First-principles data

SiGeN2O (P1); HSE (remark: doubtful: it includes the strain energy of another functional's geometry); energy of mixing from Ge2N2O and Si2N2O in the Cc structure -0.766 meV/atom
SiGe3N4O2 (P1); HSE (remark: doubtful: it includes the strain energy of another functional's geometry); energy of mixing from Ge2N2O and Si2N2O in the Cc structure -4.442 meV/atom